Simulation summary

Q: What does LDA give for PbRuSe4 (Cmmm)?
A: The magnetization M is 0.00 μ_B/atom.

Q: What does PBE give for FeCo2Ni (Cmmm) (-1% (001) biaxial strain)?
A: The magnetization M is 1.62 μ_B/atom.

Task: estimate the WC result for FeCo6Pt7 (P4/mmm).
Answer: magnetization M 1.22 μ_B/atom

Task: estimate the PBEsol result for CoMnV2O7 (C2).
Answer: magnetization M 0.70 μ_B/atom

Q: What does PBE give for Ti2TaVS8 (Cmm2) (ε_biax = +1.5% in the (100) plane, all other strains zero)?
A: The magnetization M is 0.13 μ_B/atom.

Task: estimate the PBEsol result for Li2CoNiO4 (I-4m2).
Answer: magnetization M 0.13 μ_B/atom

Task: estimate the PBEsol result for Fe6GaSb (P-6m2) (antiferromagnetic order between adjacent (0001) planes).
Answer: magnetization M 0.03 μ_B/atom

Q: What does PBE give for Sr2TiRuO6 (P4/mbm) (+1% (001) biaxial strain)?
A: The magnetization M is 0.18 μ_B/atom.

Task: estimate the HSE06 result for Gd2O2Se (gadolinium oxyselenide) (P-3m1).
Answer: magnetization M 2.80 μ_B/atom

Q: What does PBE give for a sheet of Cr2F3Cl3 (+2.4% in-plane uniaxial strain perpendicular to the shortest lattice vector)?
A: The magnetization M is 0.75 μ_B/atom.

Q: What does LDA+U give for a sheet of CoNiBr4?
A: The magnetization M is 0.83 μ_B/atom.

Q: What does PBE+U give for Sr2Mg2MnF10 (C2/m)?
A: The magnetization M is 0.00 μ_B/atom.

Task: estimate the rev-vdW-DF2 result for CoGe (cobalt monogermanide) (R-3m) (-0.5% (11-20) biaxial strain).
Answer: magnetization M 0.08 μ_B/atom

Task: estimate the BLYP result for MnFePtCo5 (Pmmm) (ε_[001] = -2.4%, uniaxial).
Answer: magnetization M 1.44 μ_B/atom

Task: estimate the PW91 result for NaRu3Si2 (P6/mmm).
Answer: magnetization M 0.22 μ_B/atom

Q: What does PBE give for LaMnZn2 (P4/mmm) (-3% uniaxial strain along [100], other dimensions held)?
A: The magnetization M is 0.79 μ_B/atom.

Q: What does r²SCAN give for AgCrSeTe (R3m)?
A: The magnetization M is 0.75 μ_B/atom.

Task: estimate the PBEsol result for Li4Mn4PAs3 (P4mm).
Answer: magnetization M 0.00 μ_B/atom

Q: What does PBEsol give for ErVO4 (erbium orthovanadate) (I-4m2)?
A: The magnetization M is 0.50 μ_B/atom.

Task: estimate the PBE result for YCo3Pd2 (P6322).
Answer: magnetization M 0.80 μ_B/atom

Q: What does WC give for PtMn (P4/mmm)?
A: The magnetization M is 0.00 μ_B/atom.

Task: estimate the PBEsol result for FePd2Pt (Pmmm) (-0.8% uniaxial strain along [010]).
Answer: magnetization M 0.99 μ_B/atom

Q: What does AM05 give for ordered Hf0.25Zr0.5Ti0.25S2 (Pmm2)?
A: The magnetization M is 0.01 μ_B/atom.

Q: What does PBE+U give for Mn2ZrO4 (P4322)?
A: The magnetization M is 0.00 μ_B/atom.

Q: What does PBE give for RuNiCo3 (I4mm) (remark: doubtful)?
A: The magnetization M is 1.33 μ_B/atom.

Task: estimate the PBE+D3(BJ) result for ordered Zr0.5Ti0.5Br1.5Cl1.5 (P31m) (+0.5% (0001) biaxial strain).
Answer: magnetization M 0.04 μ_B/atom

Task: estimate the revPBE result for LaScFe4 (F-43m).
Answer: magnetization M 1.17 μ_B/atom

Task: estimate the r2SCAN+rVV10 result for TiGaCl6 (R3).
Answer: magnetization M 0.12 μ_B/atom

Task: estimate the PBEsol result for VCo2NiSi2 (Pmc21).
Answer: magnetization M 0.28 μ_B/atom

Task: estimate the rSCAN result for a sheet of CuF2 (cupric fluoride) (lattice parameters set to AgF2 values).
Answer: magnetization M 0.33 μ_B/atom

Q: What does r²SCAN give for Fe2PtNi (I4/mmm)?
A: The magnetization M is 1.73 μ_B/atom.

Task: estimate the LDA result for CuCo2CrO4 (C2/m) (+0.5% (001) biaxial strain).
Answer: magnetization M 0.51 μ_B/atom